Calculated properties

Y3Co3Ga8 (space group Immm) | r²SCAN | average net Bader charge per Y atom: 1.61 e | average net Bader charge per Co atom: -0.30 e | average net Bader charge per Ga atom: -0.49 e
VMoCrMn (space group F$\bar{4}$3m) | r²SCAN | average net Bader charge per V atom: 0.75 e | average net Bader charge per Mo atom: -0.31 e | average net Bader charge per Cr atom: -0.01 e | average net Bader charge per Mn atom: -0.43 e
ordered Zr$_{0.5}$Ti$_{0.5}$Co (space group Fm$\bar{3}$m) | r²SCAN | average net Bader charge per Zr atom: 1.39 e | average net Bader charge per Ti atom: 1.28 e | average net Bader charge per Co atom: -1.33 e
TmNiP (space group P63/mmc) | r²SCAN | average net Bader charge per Tm atom: 1.72 e | average net Bader charge per Ni atom: -0.48 e | average net Bader charge per P atom: -1.24 e
RbPaPuO$_6$ (space group Imma) | r²SCAN | average net Bader charge per Rb atom: 0.93 e | average net Bader charge per Pa atom: 3.00 e | average net Bader charge per Pu atom: 2.71 e | average net Bader charge per O atom: -1.11 e
CaFeF$_4$ (space group C2/c) | r2SCAN+U | average net Bader charge per Ca atom: 1.70 e | average net Bader charge per Fe atom: 1.60 e | average net Bader charge per F atom: -0.82 e
NiZn$_2$Si$_2$ (space group C2/m) | r²SCAN | average net Bader charge per Ni atom: -0.74 e | average net Bader charge per Zn atom: 0.37 e | average net Bader charge per Si atom: 0.00 e
CaCo$_2$Zn$_9$ (space group I4$_1$/amd) | r²SCAN | average net Bader charge per Ca atom: 1.41 e | average net Bader charge per Co atom: -0.29 e | average net Bader charge per Zn atom: -0.09 e